DFT results

Q: What does GGA-PBEsol give for CuPt-type GaAs0.5Sb0.5 ((0001) plane strained biaxially by -1.5%)?
A: The volume is 25.0 Å³ per atom.

Task: estimate the GGA-PBE result for TaNbCN (space group Pmm2) ((010) plane strained biaxially by +1.2%).
Answer: volume 11.5 Å³ per atom

Q: What does r²SCAN give for ordered Si0.75Ge0.25O2 (space group Pmmm) (uniaxially strained by +0.5% along [100])?
A: The volume is 8.2 Å³ per atom.

Task: estimate the GGA-PBEsol result for CrFeB8 (space group P2/m) ((001) plane strained biaxially by +2.4%).
Answer: volume 7.5 Å³ per atom

Q: What does GGA-PBEsol give for V3Hf2Ta3C8 (space group Pm) (+1% biaxial strain in the (100) plane)?
A: The volume is 10.8 Å³ per atom.

Q: What does MACE-MPA-0 (machine-learned potential) give for ScSbO3 (space group R-3) (remark: doubtful: it relaxed to a cell whose proportions differ from the given one's by over 8%)?
A: The volume is 15.3 Å³ per atom.

Task: estimate the GGA-PBEsol result for Si2CGe (space group P3m1).
Answer: volume 15.3 Å³ per atom

Q: What does GGA-PBEsol give for BaSc2NbO6 (space group R32)?
A: The volume is 13.0 Å³ per atom.

Q: What does GGA-PBEsol give for NaLaAg2Zn2 (space group Cm) (uniaxially strained by +1.6% along [010])?
A: The volume is 21.4 Å³ per atom.

Q: What does GGA-PBE give for CdInGaO4 (space group Imma) ((100) plane strained biaxially by -0.75%)?
A: The volume is 13.1 Å³ per atom.

Task: estimate the GGA-PBEsol result for NiCoO2 (space group R-3m).
Answer: volume 9.3 Å³ per atom

Q: What does LDA give for NbNiSi (space group F-43m)?
A: The volume is 14.4 Å³ per atom.